Q: What does r2SCAN give for InAlGa2P2Sb2 (space group P1) (remark: doubtful)?
A: The conduction-band effective mass is 0.18 m0.

Q: What does MS0 give for a sheet of ZrSnSSe3 (space group Pm) (1 layer)?
A: The conduction-band effective mass is 0.66 m0.

Task: estimate the PBEsol result for In$_{2}$GaAl$_{2}$As$_{5}$ (space group C2).
Answer: conduction-band effective mass 0.05 m0

Task: estimate the HSE06 result for CsLiMgS$_{2}$ (space group I-4m2).
Answer: conduction-band effective mass 0.45 m0

Q: What does PBEsol+U give for Ca$_{2}$AlCrF$_{10}$ (space group P-1) (remark: doubtful)?
A: The conduction-band effective mass is 6.81 m0.

Q: What does PBEsol give for In$_{5}$AlP$_{6}$ (space group R3)?
A: The conduction-band effective mass is 0.09 m0.

Task: estimate the HSE06+D3(BJ) result for Hf$_{4}$Se$_{5}$S$_{3}$ (space group Pm).
Answer: conduction-band effective mass 0.38 m0

Task: estimate the r2SCAN+D3(BJ) result for Sb$_{4}$Te$_{3}$SeBr$_{4}$ (space group P3m1).
Answer: conduction-band effective mass 0.23 m0